First-principles data

compound	symmetry	case	functional	remark	result
amorphous oxide of In and Zn in the atomic ratio 1:2	-	O atom (bonded to 1 In and 3 Zn; 2.46 Å from the defect) at an O vacancy (charge +2; the missing O was bonded to 4 Zn; nearest metals Zn at 2.0 Å, Zn at 2.4 Å, Zn at 2.8 Å, Zn at 2.8 Å and Zn at 3.1 Å)	r2SCAN	not checked against measurements; a learned potential made the glass; includes a lasting rearrangement of the glass; without the cell's charged background, about 0.2 eV higher per unit of positive charge; with the core hole its sign may differ	initial-state O 1s binding-energy shift (relative to its element's mean in the defect-free film) 0.08 eV; initial-state O 1s binding-energy shift (relative to the same atom without the defect) 0.45 eV
P on Ge's site with added H near the interface of pseudomorphic Si0.5Ge0.5 on Si(001)	-	3.5 Å into the Si0.5Ge0.5 from interface 1	r2SCAN	one site in one model; one charge is only metastable; the passivant doesn't stay bonded at the defect; the same calculation in HSE06 missed its lab check	transition level above valence band of Si0.5Ge0.5 (+2/+1) -0.28 eV; transition level above valence band of Si0.5Ge0.5 (+2/0) -0.36 eV; transition level above valence band of Si0.5Ge0.5 (+1/0) -0.44 eV
PdSi	No. 62	rearranged defect that replaces one Si with N	RPBE	not checked against measurements; may depend on the cell's size	formation energy relative to that of off-center N on Si's site -0.50 eV
PtAl2	No. 225	fluorite-type structure, under a constant hydrostatic tension of 2 GPa, in tension along [100], other stresses relaxed, stress and strain counted from the hydrostatic state	PBEsol	past the first instability in r2SCAN	true tensile stress (at 25% tensile strain) 20.1 GPa; true tensile stress (at 27.5% tensile strain) 22.3 GPa; true tensile stress (at 30% tensile strain) 24.5 GPa; true tensile stress (at 32.5% tensile strain) 26.8 GPa; true tensile stress (at 35% tensile strain) 28.9 GPa; true tensile stress (at 37.5% tensile strain) 30.8 GPa
bare W(110)	-	C atom (bonded to H, 2 C and Ru; C-C 1.44 to 1.51 Å, C-Ru 2.15 Å; one of 2 alike) of intact adsorbed (benzene)(1,3-cyclohexadiene)ruthenium, coverage 0.88 per nm²	r2SCAN ΔSCF on r2SCAN+rVV10 geometries	not checked against measurements; partly dissociated, with a bond stretched by over 18%	core-level C 1s binding-energy shift (relative to C bonded to H, 2 C and Ru in gaseous Ru(C6H6)(chd), a weighted mean over 7 such atoms, after adding the adsorbate-free surface's work function) -1.00 eV; initial-state part of the C 1s shift (relative to C bonded to H, 2 C and Ru in gaseous Ru(C6H6)(chd), a weighted mean over 7 such atoms, after adding the adsorbate-free surface's work function) 1.16 eV; final-state (screening) part of the C 1s shift (relative to C bonded to H, 2 C and Ru in gaseous Ru(C6H6)(chd), a weighted mean over 7 such atoms, after adding the adsorbate-free surface's work function) -2.16 eV
Mg/W co-substituted Pca2₁ HfO2 (Mg on 3.12% of cation sites, W on 3.12% of cation sites)	-	stress-free, one quasi-random Hf30MgWO64 cell, uniform polarization reversal with the polar and spacer layers swapping roles	PBEsol	not checked against measurements	switching barrier 69.5 meV per formula unit; energy of the reversed state relative to the start, with the dopants left in place -0.8 meV per formula unit; spontaneous polarization (half the charge switched along c) 53.6 μC/cm²
bare rutile TiO2(110)	-	ordered monolayer of the amine C4H11N (R-NH2 → RNH2*, R = butyl)	rev-vdW-DF2	not checked against measurements; sensitive to the slab's thickness; a small difference, which magnifies errors; at one density or more, not every molecule is bonded to the surface	reaction energy per added molecule (on going from 3.49 to 5.23 per nm², negative if favourable) -0.7 eV
gas-phase protolysis Sc(MeCp)3 + N2H4 → Sc(NH2NH)(MeCp)2 + MeCpH	-	MeCpH: 1-methylcyclopentadiene	ωB97M-V//ωB97X-D3(BJ)	this method missed its lab check on transition metals' reaction enthalpies	reaction enthalpy at 298 K -21.1 kJ/mol; Gibbs energy of reaction at 100 °C and 1 bar -27.7 kJ/mol; Gibbs energy of reaction at 200 °C and 1 bar -30.5 kJ/mol; Gibbs energy of reaction at 300 °C and 1 bar -33.4 kJ/mol; Gibbs energy of reaction at 400 °C and 1 bar -36.6 kJ/mol
beta-Ga2O3	No. 12	S–S defect pair (S_O–S_O), charge +1, spin 1/2, on the O site with 3 Ga at a mean 1.91 Å and the O site with 3 Ga at a mean 1.91 Å, about Ci symmetry, nucleus: Ga with 4 O at 1.83 to 1.86 Å, 4.77 Å from the atom with the most spin, mean of 2 alike	PBEsol on HSE06 geometries	this charge is never the stable one; the isotropic part lacks core polarization	isotropic ⁶⁹Ga hyperfine coupling a 19.8 MHz; axial ⁶⁹Ga hyperfine coupling b (A∥ = a + 2b) 1.49 MHz
an O vacancy with 2 N in place of 2 O beside it near the interface of amorphous SiO2 on amorphous InGaZnO4	-	3.3 Å into the amorphous InGaZnO4 from interface 1	HSE06	one site in one model; a metastable level; the glass itself may hold the carrier; includes a wider rearrangement of the stack; an unsure charge correction; this method missed its lab check	transition level above valence band of amorphous InGaZnO4 (+5/+4) 2.41 eV; transition level above valence band of amorphous InGaZnO4 (+4/+3) 2.06 eV
stibnite Sb2S3	Pnma	interstitial As	DD-RSH-CAM	a lower state may be missing; a charge may not be stable; this method missed its lab check	highest stable charge 5 e
AlN	-	Ga–H defect pair (Ga_Al–H_i), charge -1, Cs symmetry, atom: the defect's H, with 3 Al as neighbours	r2SCAN	-	on-site force constant (stiffest axis, with all other atoms held) 10.5 eV/Å²; on-site force constant (middle axis, with all other atoms held) 10.5 eV/Å²; on-site force constant (softest axis, with all other atoms held) 6.83 eV/Å²; harmonic zero-point energy with H less that with D 85 meV
amorphous oxide of In and Ga in the atomic ratio 1:1	-	Ga atom (bonded to 5 O at 1.83 to 2.10 Å), defect-free, quenched sample 6	HSE06 on r2SCAN geometries	such values missed their lab check; a learned potential made the glass; the sign means little, as η is near 1	quadrupole coupling C_Q of ⁷¹Ga -24.0 MHz
Mn substituting for Al at the coincidence interface of Al3Sc(111) with Ti-terminated TiN(111)	-	one solute atom per 0.87 nm², matched at 1:4 surface cells, rotated by 0°, TiN strained by -3.4% and -3.4%	r2SCAN	not checked against measurements; an idealized interface, with no sites tried inside the TiN; the conductor would break within itself first	free-surface segregation energy from a substitutional site in bulk Al3Sc (negative if bound) (solute on the Al3Sc fracture surface) 0.23 eV
3C-SiC	-	substitutional Zn on the Si site (Zn_Si), 3C polytype, charge -1, spin 1/2, about C3v symmetry, nucleus: C with 3 Si at 1.82 to 1.84 Å and 1 Zn at 2.01 Å, 3.36 Å from the atom with the most spin, mean of 3 alike	r2SCAN on HSE06 geometries	-	net spin on the atom (in its Voronoi cell) 0.048 electrons
(001)-oriented polar orthorhombic Hf0.5Zr0.5O2 film (space group Pca2_1) between two short-circuited RuAl(110) electrodes	-	8 cation planes thick, ordered alloy, CsCl-type RuAl strained to fit the film, abrupt single-domain model, polarization counted from cubic fluorite, with 1/2 H added for each outermost cation at its top interface, polarized away from the top interface	TASK on r2SCAN+rVV10 geometries	not checked against measurements	shift of the top interface's electron barrier from the stoichiometric interface's -0.18 eV
bare monoclinic-phase HfO2 (001) substrate	-	C atom (bonded to 2 H and C, and to Hf of the surface) of intact adsorbed C2H4, coverage 0.95 per nm²	HSE06 ΔSCF on r2SCAN+rVV10 geometries	its lab check passed, but had no case like this; the surface is metastable, as it has a lower form; a bond of the surface opens	core-level C 1s binding energy (from the vacuum level of the adsorbate-free surface, calibrated to one measured line) 288.78 eV
amorphous oxide of Ga and Zn in the atomic ratio 1:1	-	O atom (bonded to 3 Ga; 2.66 Å from the defect) at an O vacancy (charge 0; the missing O was bonded to 2 Ga and 1 Zn; nearest metals Ga at 1.7 Å, Zn at 1.9 Å, Ga at 2.9 Å, Ga at 3.0 Å and Ga at 3.6 Å)	r2SCAN	such values missed their lab check; a learned potential made the glass; includes a lasting rearrangement of the glass	quadrupole coupling C_Q of ¹⁷O 4.81 MHz; field-gradient asymmetry η 0.19
amorphous multicomponent oxide with In, Ga and Zn cations in a mole ratio of 3:2:1	-	In atom (bonded to 6 O at 2.09 to 2.40 Å), defect-free, quenched sample 5	r2SCAN	such values missed their lab check, which had only other elements; a learned potential made the glass	quadrupole coupling C_Q of ¹¹⁵In -156 MHz; field-gradient asymmetry η 0.39
the aqueous oxidation of the Si-Si bond of SiH-Si at a corner of a ten-atom cage cut from silicon and capped with H, as on a (111) face (a cluster model of silicon) by peracetic acid with HF	-	3 further explicit waters, etchant at 1 mol/L, its parts already together, multistep oxidation	LC-ωPBE-D3(BJ)/SMD//B3LYP-D4	this method missed its lab check	Gibbs energy of the reactant complex relative to the separated reactants (25 °C) 17.1 kJ/mol; Gibbs energy of the intermediate relative to the separated reactants (adduct, 25 °C) 115.4 kJ/mol; Gibbs energy of the second transition state relative to the separated reactants (Si-O forms, Si-Si breaks, O-O breaks and H transfer, 25 °C) 134.1 kJ/mol; Gibbs energy of the product complex relative to the separated reactants (25 °C) -439.4 kJ/mol
splitting of surface-bound SiClI2 into surface-bound SiI2 and one chlorine adatom on the molybdenum/silicon-terminated (110) face of tetragonal MoSi2	-	-	RPBE//rev-vdW-DF2	not checked against measurements	reaction energy (each species adsorbed separately) 0.18 eV
Cl-covered Si(100)-p(2×1) with all dimers doubly occupied (one Cl per dimer Si)	-	O atom (in C4H12O4Ti; bonded to C and Ti; O-C 1.40 Å, O-Ti 1.81 Å; one of 2 alike) of reacted Ti(OMe)4 (turned into C4H12ClO4Ti (with Cl from the slab, on Si)), coverage 0.85 per nm²	PBEsol ΔSCF on r2SCAN+rVV10 geometries	its lab check passed, but had no case like this; other products may be lower	core-level O 1s binding energy (from the vacuum level of the adsorbate-free surface, calibrated to one measured line) 536.56 eV
bond scission in (CH3)2NNH2* to give N(CH3)2* and NH2* on Mo(110) with a pre-existing CH2CHCH2 adlayer of density 2.7 nm⁻²	-	1.12 nm² cell	rev-vdW-DF2	this method missed its lab check on clean surfaces' barriers; the layer rearranges into a higher form than its reference, and a lower one may exist	activation barrier from the adsorbed reactant 0.37 eV; energy of the transition state less that on the clean surface, both relative to the gas 0.81 eV
hafnon (HfSiO4)	-	substitutional Ti on the Hf site (Ti_Hf), charge -1, spin 1/2, about D2d symmetry, nucleus: Si with 4 O at 1.61 to 1.63 Å, 3.6 Å from the atom with the most spin, mean of 4 alike	HSE06	the isotropic part lacks core polarization	isotropic ²⁹Si hyperfine coupling a 0.89 MHz; axial ²⁹Si hyperfine coupling b (A∥ = a + 2b) 0.26 MHz